Simulation summary

With r2SCAN, we obtain for the monoclinic GaLuCs2O4 (110) surface (space group Cc) a γ_surf of 0.50 J m-2.
With PBEsol, we obtain for the cubic ZnSc3N (210) surface (space group Pm-3m) a γ_surf of 1.83 J m-2.
With r2SCAN, we obtain for the (0001) surface of KBaAu4 (space group P6/mmm) (another cut) a γ_surf of 0.49 J m-2.
Calculations on the hexagonal V3Bi2Cs3O12 (11-20) surface (space group P63) with r2SCAN yield a γ_surf of 0.16 J m-2.